| formula | symmetry | case | theory | remark | result |
|---|---|---|---|---|---|
| perovskite polymorph of CaTiO3 | - | (110) film at -2% biaxial strain, space group Pnma, pseudocubic axes a ≤ b | DFT (PBEsol) | the same calculation in PBEsol on the r2SCAN+rVV10 structure missed its lab check | high-frequency dielectric constant along a 6.25; optical dielectric constant along the b axis 6.25; ε∞ (E ∥ c) 6.29 |
| aqueous [Ga(C2H3N3)(H2O)5]³⁺ ion | - | octahedral, singlet, ligand bound by 1 ring N, protonated at ring N; ligand, in any protonation state: 1,2,4-triazole | ωB97M-V/SMD//B3LYP-D4 with 12 explicit outer waters | - | net IAO charge on the outer-sphere waters 0.95 e |
| gas-phase reaction ZrCp2Me2 + NH3 → ZrCp2Me(NH2) + CH4 | - | - | ωB97M-V//PBE0-D3(BJ) | not checked against measurements | enthalpy change of the reaction at 298 K -105.5 kJ mol⁻¹; reaction free energy at 298 K and 1 bar -100 kJ mol⁻¹; reaction free energy at 500 K and 1 bar -96 kJ mol⁻¹; reaction free energy at 700 K and 1 bar -92 kJ mol⁻¹ |
| an O vacancy holding one H in amorphous Ga-Zn oxide (Ga:Zn = 1:1) | - | charge +1, with H bonded to Zn at 1.68 Å, Zn at 1.71 Å, and 2.60 Å from the nearest O | DFT (r2SCAN) | a learned potential made the glass; this method's wavenumbers just missed their lab check | ω_max of H (harmonic) 1506 cm⁻¹; q_Bader(H) -0.45 e |
| amorphous Ta2O5 with 4.7 OH per 100 Å² of surface | - | reaction Hf(NMe2)4 → HfC8H24N4(H2)* (in which the surface's O-H bond parts, with what it took from the surface in brackets; Hf(NMe2)4 = tetrakis(dimethylamido)hafnium) at a full inhibitor layer of trimethoxy(propyl)silane (bound by Si(nPr)(OMe)3 + H* → SiC5H13O2* + CH4O; 1.6 per nm²), 1.27 nm² cell | rev-vdW-DF2//r2SCAN+rVV10 | not checked against measurements; one patch of a glass that a learned potential made; the slab has a lower form | ΔE_rxn (separated reactants → adsorbed products) -0.69 eV |
| monoclinic HfO2 | P21/c | Sr on Hf's site next to interstitial H, net spin 1 μB at charge 0 and 0 μB at charge -1 | HISS | one charge is never the lowest (negative U); the host also self-traps holes; such values missed their lab check | vertical photoionization energy for hole emission from charge state 0 3.15 eV |
| MoS2 (monolayer) | - | one impact of a neutral 25 eV Xe atom, incident along the normal, on a line that passes 1.44 Å from S at the top and 1.89 Å from S at the top, slab at 0 K, depths below the host's highest atom, negative above it | r2SCAN molecular dynamics | one trajectory, not a mean | distance from the projectile to the nearest atom at 65.5 fs 2.30 Å; distance from the projectile to the nearest atom at 108 fs 2.59 Å; distance from the projectile to the nearest atom at 184.4 fs 2.71 Å; distance from the projectile to the nearest atom at 205.6 fs 3.02 Å; distance from the projectile to the nearest atom at 226.4 fs 3.32 Å; distance from the projectile to the nearest atom at 265.9 fs 4.55 Å |
| OH-terminated SiO2(101) (α-cristobalite, single silanols, 4.9 OH nm⁻²) | - | etch step (*NH)(*O)2SiF + HF(g) + NH3(g) → (*NH)(*O)SiF2 + *OH + NH3(g) (HF breaking the Si-O back bond, with NH3 as the proton's relay; NH in place of one of the site's O neighbours), 1.63 nm² cell | HSE06-D3(BJ)//r2SCAN+rVV10 with a CCSD(T) cluster correction | r2SCAN+rVV10 missed its lab check on barriers; a barrierless path may exist; a better way to the gas may need less; a lower adsorbed state, with the proton already passed, may exist; the saddle may be that of another motion | overall reaction barrier, taken as the greatest climb from any state to a later one on the energy profile including desorption 1.49 eV |
| Si substituting for W at the (211) twin boundary in C11b WSi2 | - | substituting on the most compressed W site, one antisite atom per 0.85 nm² | DFT (r2SCAN) | not checked against measurements | solute segregation energy, referenced to a substitutional site in bulk WSi2 (negative values favour segregation) -1.16 eV |
| Pca2_1 Hf0.5Zr0.5O2 (111) slab in vacuum (5 cation layers) | - | polar axis c, Hf and Zr in alternate planes, with 2 H2O taken up on each face per 45 Å² cell | one-shot HSE06 on r2SCAN+rVV10 orbitals and geometries | not checked against measurements | ΔE_bulk of the parent phase relative to the m-phase (P21/c) 66.1 meV per cation |
| cubic scandium trialuminide (Al3Sc) | Pm-3m | chlorine interstitial migration, under 1 bar of Cl2, as if the solution stayed dilute and no compound formed | r2SCAN + harmonic transition-state theory | not checked against measurements | log10 permeability in atoms/(m·s) at 100 °C -34.3; log10 permeability in atoms/(m·s) at 400 °C -11.0; log10 permeability in atoms/(m·s) at 800 °C -0.1 |
| bare anatase TiO2(101) | - | Hf atom (in Cl3Hf; bonded to 3 Cl, and to 3 O of the surface) of the adsorbed product of the step HfCl4 → HfCl3* + Cl*, coverage 0.86 per nm² | PBEsol ΔSCF on r2SCAN+rVV10 geometries | its lab check passed, but had no case like this; its calibration, in a metal, may not carry over; the product may have lower forms; less sure for a transition metal in a compound | BE(Hf 4f7/2) relative to E_vac of the surface prior to adsorption (single-line experimental calibration) 22.07 eV |